DFT results

We ran PBEsol on the band of the O-H stretch of OH bonded to Ga and Zn (one mode per cell) at the reacting site after the step O-H* + O-AlCl2* → (O)2AlCl* + HCl (earlier: AlCl3 monomer binds at O-H and loses Cl as HCl) on amorphous InGaZnO4 with 6.9 OH per nm² (1.2 nm² cell) (remark: one small patch, and a learned potential made the glass; other bonds also changed, which the equation doesn't show; the product may have lower forms) and found that its mean bond length ⟨r⟩ of the stretching bonds is 0.973 angstrom.
When the band of the Si-O stretch of OH bonded to Hf and Si (one mode per cell) at the reacting site before the step O-HfCl(OH)2* + H2O → O-Hf(OH)3* + HCl (earlier: HfCl4 binds at O-H and loses Cl as HCl, then H2O replaces the grafted group's Cl with OH, releasing HCl (twice)) on α-cristobalite SiO2(101) surface with 4.9 single silanol groups per nm² (1.6 nm² cell) is calculated with PBEsol, the mean bond length ⟨r⟩ of the stretching bonds is 1.684 angstrom.
When the band of the N-H stretch of NH bonded to two Si (one mode per cell) at the reacting site before the step N-HfCl(NH2)2* + NH3 → N-Hf(NH2)3* + HCl (earlier: HfCl4 binds at N-H and loses Cl as HCl, then NH3 replaces the grafted group's Cl with NH2, releasing HCl (twice)) on β-Si3N4(0001) with 6.0 NH2/nm² and 6.0 NH/nm² (1.5 nm² cell) is calculated with r2SCAN+rVV10, the mean bond length ⟨r⟩ of the stretching bonds is 1.018 angstrom and the bond-parallel Cartesian force constant k_∥ between the two bonded atoms is 39.4 eV/Å².
When the band of the symmetric C-H stretch of CH3 bonded to C (2 modes per cell) at the reacting site after the step Ru(dmbd)(CO)3 → Ru(dmbd)(CO)2* + CO (dmbd = 2,3-dimethylbutadiene) on surface-hydroxylated α-Al2O3(0001) with bridge-bonded OH at an areal density of 15.3 nm⁻² (1.4 nm² cell) is calculated with rev-vdW-DF2 (remark: the product may have lower forms), the mean bond length ⟨r⟩ of the stretching bonds is 1.103 angstrom.